Computed values

According to GGA-PBEsol, H migration by the interstitial mechanism in zinc-blende GaSb (F-43m) (path: the lowest for long-range travel, charge +1) (remark: not checked against measurements) has a migration energy ΔEm of 0.44 eV. According to optB88-vdW//r2SCAN+rVV10, the reaction [C2H3O2]* + HfCl4 → Cl* + [C2H3O2]HfCl3 at a full inhibitor layer of acetic acid (bound by AcOH + OH* → C2H3O2* + H2O; 3.4 per nm²) on amorphous SiO2 with 4.1×10¹⁴ OH/cm² (in-plane cell area 1.45 nm²) (remark: not checked against measurements; one patch of a glass that a learned potential made; the separated products may be too high; the slab has a lower form) has a net reaction energy with reactants and products at infinite separation of 0.15 eV. According to r2SCAN+rVV10, the band of the N-H stretch of hydrogen-bonded NH bonded to two Si (the lower in wavenumber of 2 such; one mode per cell) at the reacting site after the step N-H* + SiH2I2 → N-SiH2I* + HI on β-Si3N4(0001) functionalized with NH2 at 6.0/nm² and NH at 6.0/nm² (1.5 nm² per periodic cell) (remark: such values missed their lab check in r2SCAN+rVV10; the product may have lower forms) has a harmonic normal-mode frequency of 3223 1/cm and a harmonic frequency with H replaced by D of 2357 1/cm. According to r2SCAN+rVV10, the etch step (*Ge)2(*GeCl)SiCl → the surface without it + SiCl2(g) (SiCl2 leaving, with its neighbour's Cl) on Si0.5Ge0.5(100)-(2×1), with one Cl on each dimer atom (at the Si that starts bonded to Cl at 2.04, Ge at 2.38, Ge at 2.39 and Ge at 2.46 Å, whose 2.39 Å bond breaks, whose 2.38 Å bond breaks, whose 2.46 Å bond breaks, 1.22 nm² cell) (remark: not checked against measurements; for the first to leave a perfect terrace; one random arrangement of the alloy) has a reaction energy (to the adsorbed products, before desorption) of 3.46 eV. According to r2SCAN on r2SCAN+rVV10 geometries, a surface Si atom (bonded to 3 Si, and to C of the adsorbate; 0.3 Å below the adsorbate-free surface's top heavy atom) beside reacted acetylacetone (enol) (split into C5H7O (on Si) and OH (on Si)) on bare Si(100), with buckled dimers (p(2×2)) (coverage 0.85 per nm²) (remark: other products may be lower) has a Bader atomic charge q(Si) in the electronic ground state of 0.56 e and a final-state partial charge on Si from Bader analysis, including the charge of the core hole of -0.56 e. At the RPBE on PBEsol geometries level, sulfur interstitial at the 60-degree dislocation with a 1/2⟨110⟩ Burgers vector in cubic iridium (Fm-3m) (dislocation with b = 1/2⟨110⟩ lying along ⟨110⟩ in the (111) slip plane, defect–image distance 8.1 Å along the line) (remark: the same calculation in r2SCAN missed its lab check in other metals) shows a dislocation binding energy Eb (Eb > 0 means attraction) of 3.40 eV. At the ωB97M-V/SMD//B3LYP-D4 with no outer waters level, the C5H9NO4 molecule in water (singlet, protonated at amine N and carboxyl O; ligand, in any protonation state: L-glutamate) shows an IAO-derived charge q on the most negatively charged ligating atom of -0.75 e and a q_IAO(most positive H) of 0.432 e. According to transition-state theory on HSE06-D3(BJ)//r2SCAN+rVV10, the reaction O-[C5H13O2Si]* + HfCl4 → O-HfCl3* + [C5H13O2Si]Cl* at a full inhibitor layer of trimethoxy(propyl)silane (bound by Si(nPr)(OMe)3 + H* → SiC5H13O2* + CH4O; 2.0 per nm²), less one molecule per cell, on amorphous TiO2 with 4.1×10¹⁴ OH/cm² (A = 1.46 nm², P = 10 Pa) (remark: not checked against measurements; one patch of a glass that a learned potential made; with estimated vibrations) has a lg(k/s⁻¹) for the reaction starting from the adsorbed state, 250 °C of -1.5. At the r2SCAN+rVV10 level, one Hf atom on a free-standing graphene membrane with a H-terminated nanopore made by removing one six-membered ring, with 6 rim atoms bearing one H each (adatom binding site, substrate supercell of 72 atoms) shows a φ on the metal-atom side of 3.71 eV. At the HSE06 on r2SCAN geometries level, an O atom (bonded to 2 In and 1 Ga at 1.83 to 2.23 Å) in low-density amorphous InGaZnO4 (5.53 g/cm³) (non-defective cell, melt-quench realization 5) (remark: such values missed their lab check; a learned potential made the glass) shows a ¹⁷O NMR quadrupolar coupling parameter C_Q of 5.94 MHz. At the optB88-vdW//r2SCAN+rVV10 level, an inhibitor layer of methoxytrimethylsilane (bound by SiMe3(OMe) → SiC4H11O* + ½ H2) on clean (110) facet of Mo (in-plane cell area 1.54 nm²) (remark: r2SCAN+rVV10 missed its lab check on layers' densities and losses; its electronic state is in doubt) shows a coverage-dependent reaction energy per added molecule (2.6 to 3.3 molecules per nm²) of 0.77 eV. According to PBE0-D3(BJ), the gas-phase reaction Ti(OiPr)4 + H2O → Ti(OH)(OiPr)3 + iPrOH has a size of the imaginary frequency along the reaction coordinate at the transition state of 798 1/cm, a dTS(O-H), breaking bond of 1.268 angstrom, a dTS(Ti-O), breaking bond of 2.052 angstrom, an interatomic distance between oxygen and hydrogen in the transition state, for the bond that forms of 1.140 angstrom and an interatomic distance between titanium and oxygen in the transition state, for the bond that forms of 2.089 angstrom. According to PBE0-D3(BJ), the gas-phase reaction WCl5(SMe2) → WCl5 + Me2S (remark: this method missed its lab check; spin-orbit coupling is treated only roughly) has a BDE at 298 K of 97.4 kJ mol⁻¹ and a ΔS of reaction at T = 298 K and p = 1 bar of 167 J/(mol K). According to r2SCAN+rVV10, the reaction [C2H3O2]H* + Hf(NMe2)4 → [C2H3O2]Hf(NMe2)3* + HNMe2 (Hf(NMe2)4 = tetrakis(dimethylamido)hafnium) at a full inhibitor layer of acetic acid (bound by AcOH + OH* → C2H3O2* + H2O; 3.9 per nm²), less one molecule per cell, on amorphous Ta2O5 with 4.7×10¹⁴ OH/cm² (in-plane cell area 1.27 nm²) (remark: one patch of a glass that a learned potential made; the slab has a lower form) has a net Bader charge of the reacting H atom at the TS of 0.65 e, a net Bader charge of the reacting O atom at the TS of -1.21 e, a net Bader charge of the reacting Hf atom at the TS of 2.47 e and a net Bader charge of the reacting N atom at the TS of -1.25 e. According to r²SCAN, a defect pair of fluorine substituting for oxygen and a missing oxygen atom (FO–VO) in tetragonal hafnium silicate (I41/amd) (defect charge of +1) has an avg. Bader charge (2 O sites, 3.7 Å from defect center) of -1.48 e and an atoms-in-molecules (AIM) charge of one oxygen atom 5.0 Å from the defect's center of -1.46 e. At the harmonic transition-state theory on rev-vdW-DF2 level, CH3OH* dissociation to CH3O* + H* on CH2CHCH2/Rh(111) with 3.0 CH2CHCH2 species/nm² (slab cell with a surface area of 1.01 nm²) (remark: this method missed its lab check on clean surfaces' barriers; any barrier to entering the layer is left out) shows a log10 of the unblocked reaction probability per gas-surface encounter at 300 °C (no blocking by the layer) of -3.7.